DFT results

Within r2SCAN, GeAsTe in #160 is found to have a formation energy of 0.07 eV per atom.
Within r2SCAN, Cu5Fe3S6Cl2 in #186 is found to have a formation energy of -0.56 eV per atom.
Within HSE06+D3, BiAlO3 in R3m is found to have a formation energy of -2.19 eV per atom.
Within r2SCAN+rVV10, Tl2AuNbO4 in Amm2 is found to have a formation energy of -1.62 eV per atom.